Simulation summary

compound & symmetry & case & theory & remark & result \\
\hline
amorphous In-Ga-Zn oxide (In:Ga:Zn = 1:3:2) & - & O atom (neighbours Ga at 1.91 Å (which has 4 O), In at 2.14 Å (5 O), In at 2.14 Å (5 O), Zn at 2.43 Å (4 O); 2.69 Å from the defect) at an O vacancy holding one H (charge -1; as H on metal; the missing O was bonded to 1 In and 2 Ga; nearest metals Ga at 1.5 Å, Ga at 1.7 Å, In at 2.7 Å, Zn at 3.1 Å and In at 3.5 Å) & r2SCAN meta-GGA & such values missed their lab check; a learned potential made the glass; metals trap two of the electrons, and in HSE06 such forms are almost never as stable as charge +1 & nuclear quadrupole coupling constant C_Q of ¹⁷O 2.23 MHz; η_Q 0.17 \\
bare Ru(0001) versus methylated amorphous SiO2 (a model of SiOCH), with 2.8 Si-CH3 and 1.4 OH per nm² & - & initial uptake of (1,3-cyclohexadiene)(p-cymene)ruthenium after the inhibitor bis(dimethylamino)dimethylsilane (100 Pa; a layer with a one-molecule gap in each cell wherever it stays, which leaves SiOCH with none), precursor at 10 Pa & transition-state theory on rev-vdW-DF2//r2SCAN+rVV10 (no better than guessing on published processes) & this method missed its lab check on sticking probabilities; first steps on ideal surfaces, not a film's selectivity; one patch of a glass that a learned potential made; the limits are for a further step that takes 1 s or no time; the slab may have a lower form; this approach missed its lab check on selectivity; uptake on Ru(0001) is rough; uptake on SiOCH may be too low & lower limit of log10 r_uptake(Ru(0001)) − log10 r_uptake(SiOCH) at 150 °C 4.1; lower limit of log10 r_uptake(Ru(0001)) − log10 r_uptake(SiOCH) at 250 °C 3.5; lower limit of log10 r_uptake(Ru(0001)) − log10 r_uptake(SiOCH) at 350 °C 3.1; upper bound of log_10(r_Ru(0001)/r_SiOCH), r = uptake rate, at 150 °C 10.3; upper bound of log_10(r_Ru(0001)/r_SiOCH), r = uptake rate, at 250 °C 11.1; upper bound of log_10(r_Ru(0001)/r_SiOCH), r = uptake rate, at 350 °C 11.6 \\
beta-Si3N4 & - & Sn_Si defect, BTE-RTA at 300 K, neutral defect density of 1e20 cm^-3 & r2SCAN + T-matrix and Boltzmann transport & this method missed its lab check; may not be converged in the phonon mesh; this method makes the pure crystal's conductivity far too high & 50% accumulation frequency of the lattice thermal conductivity 2.7 THz; phonon mean free path at 50% cumulative thermal conductivity 130 nm \\
uncovered (111) face of copper & - & surface Cu atom (bonded to 9 Cu, and to Al and Cl of the adsorbate; 0.1 Å above the adsorbate-free surface's top heavy atom) beside reacted Al2Cl6 (split into Al2Cl5 (on Cu) and Cl (on Cu)), at a coverage of 1.14/nm² & r2SCAN on r2SCAN+rVV10 geometries & other products may be lower & Cu Bader charge (ground state) 0.01 e; atoms-in-molecules (AIM) charge on Cu with the core vacancy present and its charge counted 0.53 e \\
diamond cubic Si & Fd-3m & Fe on Si's site, net spin 3 μB at charge +1 and 4 μB at charge 0 & HISS & a lower electronic state was found; the spin is unsure; such barriers missed their lab check, and real ones can be far lower & Marcus-theory energy barrier to hole capture, initial charge 0 0.02 eV \\
interstitial boron just below the platinum (111) surface & - & B: 2.1 at./nm², strongest-binding site ≤ 2.15 Å deep & rev-vdW-DF2 & - & maximum atomic displacement d_max in the host 0.29 Å; elastic strain energy stored in the host lattice 0.66 eV \\
gaseous NH3 & - & name: ammonia & ωB97X-D3(BJ) & - & r(N-H) (center to ligand) 1.013 Å; ∠H–N–H 107 degrees \\
fluorinated m-HfO2(-111) slab with 18.3 F atoms per nm² of surface & - & surface Hf atom (bonded to 5 F and O, and to O of the adsorbate; 0.8 Å below the adsorbate-free surface's top heavy atom) beside intact adsorbed acetylacetone (enol), at a coverage of 0.76/nm² & PBEsol ΔSCF on r2SCAN+rVV10 geometries & its lab check passed, but had no case like this; the surface is metastable, as it has a lower form; a bond of the surface opens; less sure for a transition metal in a compound & Hf 4f7/2 CLS relative to the substrate component 1.76 eV \\
a Ga vacancy near the interface of Al2O3 on GaN(0001) & - & 1.6 Å into the GaN from interface 2, the N face, (000-1), of GaN against Al2O3, at a site bonded to 4 N & HSE06 hybrid DFT & one site in one model; this method missed its lab check & 14N isotropic hyperfine interaction at the main spin-bearing atom, charge state 0 10.8 MHz \\
wurtzite-structure AlN with 33.3% of its cation sites occupied by Sc & - & (0001) film, ε_xx = ε_yy = -1%, single SQS cell (Al32Sc16N48) & DFT (PBEsol) & the same calculation in r2SCAN+rVV10 missed its lab check & squared thickness-mode coupling factor k_t² 17.4 % \\
the reaction C2H6* → 2 CH3* on Ni-terminated δ-Ni2Si(100) (axes b < a < c) & - & - & harmonic transition-state theory on optB88-vdW//rev-vdW-DF2 & the same calculation in rev-vdW-DF2 missed its lab check on barriers & log10 k_fwd (s⁻¹) at 200 °C -7.7; log10 k_fwd (s⁻¹) at 300 °C -4.2; log10 k_fwd (s⁻¹) at 400 °C -1.8; lg(k_rev/s⁻¹) at 300 °C, site-normalised, unit coverages -1.0; log10 of the reactive uptake coefficient per gas-surface collision at T = 300 °C -15.7 \\
Ti(NH3)F(a) → Ti(NH3)(a) + F(a) on TiN(100)-N/Ti & - & - & rev-vdW-DF2 & this method missed its lab check; the top lies below the separated reactants or products & activation energy from the adsorbed reactant 0.79 eV \\
amorphous In-Ga mixed oxide with a molar In-to-Ga ratio of 1:5 & - & O vacancy (charge +1; the missing O was bonded to 4 Ga; nearest metals Ga at 1.9 Å, Ga at 2.1 Å, Ga at 2.4 Å, Ga at 2.4 Å and Ga at 3.2 Å) & HSE06 on r2SCAN geometries & not checked against measurements; a learned potential made the glass; this form is never the stable one in HSE06 & root-mean-square width of the entire electron spin resonance spectrum arising from indium, gallium and hydrogen hyperfine interactions 104.5 mT; standard deviation of the full EPR spectrum due to In, Ga and H hyperfine splittings excluding the largest-contributing nucleus 25.4 mT; participation ratio P of the spin distribution (~180-atom cell, whole cell = 1) 0.025 \\
reaction MoO2Cl2(OH2)(g) → MoO2Cl(OH2)(g) + Cl(g) & - & - & B2GP-PLYP-D3(BJ)//ωB97X-D3(BJ) & not checked against measurements & bond strength (BDE, 0 K) 3.77 eV \\
alpha-MoSi2 & I4/mmm & Ga on Mo's site & DFT (PBEsol) & not checked against measurements & lowest eigenvalue of the elastic dipole tensor (positive for lattice expansion) -0.7 eV; intermediate principal elastic dipole component (sign convention: positive = expansive) 10.1 eV; largest principal value of the elastic dipole tensor (positive for lattice expansion) 10.1 eV \\
O vacancy holding two H in amorphous InGaZnO4 (cooled at 270 K/ps) & - & - & HISS & a learned potential made the glass; not checked against measurements & site-to-site variation (standard deviation) of the lowest single-step migration energy, H moving among metals at charge 0 0.66 eV; SD across sites of the lowest single-hop E_a (2 M–H → M–H + OH, charge state 0) 0.51 eV \\
gaseous Ru(dmbd)(CO)3 & - & name: tricarbonyl(2,3-dimethylbutadiene)ruthenium & ωB97X-D3(BJ) & - & ZPE 4.664 eV \\
aqueous conversion of [Zn(CH3S)(H2O)4]⁺ (distorted trigonal bipyramidal, singlet, ligand bound by 1 thiol S) to [Zn(CH3S)(H2O)3]⁺ (tetrahedral, singlet, ligand bound by 1 thiol S) & - & balanced by liquid water; ligand, in any protonation state: methanethiolate & PBE0-D3(BJ)/SMD//B3LYP-D4 with no outer waters & not checked against measurements & change in standard Gibbs free energy at 25 °C -8.0 kJ mol⁻¹ \\
clean silicon (001) 2×1 surface under an equibiaxial in-plane strain of −1.5% & - & reaction Ge (second layer) + Si (top layer) → Ge (top layer) + Si (second layer) (direct exchange between the top two layers; the two bonded atoms swap places directly, with no adatom or vacancy to help), surface cell area 2.29 nm² & r2SCAN+rVV10 & not checked against measurements; a bare dimer is flat rather than buckled in some state & energy change of the reaction -0.20 eV; ΔE_r to the product at the lowest-energy site found -0.35 eV \\
gaseous i-Si4H10 & - & name: isotetrasilane & ωB97M-V without VV10//ωB97X-D3(BJ) & not checked against measurements & average static electronic dipole polarizability 18.4 Å3 \\
cleavage of one Al–Cl bond of Al(acac)Cl2* to yield Al(acac)Cl* and Cl* on the Al/Ni-terminated (110) surface of NiAl & - & acac: acetylacetonate & harmonic transition-state theory on RPBE//rev-vdW-DF2 & - & lg(k_rev/s⁻¹) at 300 °C, site-normalised, unit coverages 11.6; log10 of the reactive uptake coefficient per gas-surface collision at T = 300 °C -9.0 \\
amorphous SiO2 film surface with an areal OH density of 4.1/nm² & - & reaction O-[C4H12NSi]* + WCl5 → O-WCl4* + [C4H12NSi]Cl at a full inhibitor layer of bis(dimethylamino)dimethylsilane (bound by SiMe2(NMe2)2 + H* → SiC4H12N* + C2H7N; 2.1 per nm²), 1.45 nm² surface unit cell & r2SCAN+rVV10 & one patch of a glass that a learned potential made; the slab has a lower form & atoms-in-molecules (AIM) charge of the reacting O atom at the transition state -1.57 e; atoms-in-molecules (AIM) charge of the reacting Si atom at the transition state 2.98 e; atoms-in-molecules (AIM) charge of the reacting W atom at the transition state 2.32 e; atoms-in-molecules (AIM) charge of the reacting Cl atom at the transition state -0.59 e \\
gas-phase dissociative electron attachment e⁻ + Rh(Me-amd)2 → Rh(Me-amd)⁻ + Me-amd & - & Me-amd: N,N'-dimethylacetamidinato & ωB97M-V//ωB97X-D3(BJ) & not checked against measurements; a ground state's spin is unsure & thermochemical onset at 0 K 3.60 eV \\
gas-phase reaction cyclo[CH(SiI3)CHCHCHCH] → cyclo[CHCHCHCHCHI] + SiI2 & - & - & transition-state theory on r2SCAN-D4//PBE0-D3(BJ) with Lindemann falloff & the same calculation in ωB97M-V missed its lab check on main-group rates; the saddle lies below the separated products & base-10 logarithm of the reaction rate constant in s⁻¹ at 300 °C in N2 at 100 Pa -7.9 \\
amorphous Ga-Zn mixed oxide with a molar Ga-to-Zn ratio of 1:2 & - & Zn atom (neighbours O at 1.89, 1.95, 1.97 and 2.08 Å; nearest metal Ga at 3.04 Å; 4.85 Å from the defect) at an O vacancy (charge +1; the missing O was bonded to 2 Ga and 2 Zn; nearest metals Ga at 1.7 Å, Zn at 2.4 Å, Zn at 2.7 Å, Ga at 2.9 Å and Zn at 3.3 Å) & LAK on r2SCAN geometries & a learned potential made the glass; it may ionize in a larger cell; this form is never the stable one in HSE06 & s-projected atomic spin population (PAW sphere) 0.003 electrons; p-orbital spin population in the atom's PAW sphere 0.002 electrons; net spin of d character in the atom's projector augmented-wave sphere 0.002 electrons \\
the gas-phase ion-pair formation e⁻ + MoCl2(OH) → MoCl2⁺ + OH⁻ + e⁻ & - & - & CCSD(T)//ωB97X-D3(BJ) & not checked against measurements & thermochemical onset at 0 K 11.14 eV \\
CH3N(a) → CH3(a) + N(a) on the Co(0001) facet & - & - & r2SCAN+rVV10//rev-vdW-DF2 & the same calculation in rev-vdW-DF2 missed its lab check & activation energy from the adsorbed reactant 1.78 eV \\
the reaction SiBr2I* → SiBr2* + I* on Si-terminated ZrSi2(021) (axes c < a < b) & - & - & RPBE//rev-vdW-DF2 & not checked against measurements & Δ_rE for separately adsorbed species -1.04 eV \\
amorphous Al2O3 film surface with an areal OH density of 7.2/nm² & - & MoO2Cl2 adsorbed on a full inhibitor layer of bis(dimethylamino)dimethylsilane (bound by SiMe2(NMe2)2 + H* → SiC4H12N* + C2H7N; 1.8 per nm²), less one molecule per cell,, 1.11 nm² surface unit cell & transition-state theory on HSE06-D3(BJ)//r2SCAN+rVV10 & not checked against measurements; one patch of a glass that a learned potential made; the slab has a lower form; with estimated vibrations & activation energy of non-dissociative desorption at 400 °C (Arrhenius) 1.52 eV; log10 of the rate coefficient for molecular desorption in s⁻¹ at 250 °C 3.1; log10 of the rate coefficient for molecular desorption in s⁻¹ at 400 °C 6.4; log10 of the rate coefficient for molecular desorption in s⁻¹ at 550 °C 8.4 \\
Al substituting for Ir at the asymmetric 52.2° grain boundary (3 -4 0)/(2 -11 10) (Σ75) in CsCl-type IrAl & - & lowest arrangement found, 2.98 antisite atoms per nm² & PBEsol + SOC + Landauer transport & the same calculation in r2SCAN missed its lab check on pure metals' clean boundaries; includes any change in the boundary's own structure; a lower structure may exist; may not be converged & solute contribution to the specific grain boundary resistance -0.25 fΩ m² \\
wurtzite BeO & P63mc, no. 186 & V_O–V_O pair, charge 0, atom: O with 4 Be at 1.64 to 1.66 Å, 2.7 Å from the defect & PBEsol ΔSCF on r2SCAN geometries & such values missed their lab check & binding-energy shift of the O 1s photoemission peak from its position in the defect-free material -0.13 eV \\
initially bare C-type (bixbyite) Y2O3(111) after HF adsorption to a surface coverage of 3.1 per square nanometer & - & reaction HF(g) → HF(surface, split or whole), surface unit cell of 1.94 nm² & rev-vdW-DF2//r2SCAN+rVV10 & not checked against measurements & average reaction energy from zero to this coverage -2.41 eV; mean ΔE_rxn from 1.5 nm⁻² up to this coverage -2.09 eV \\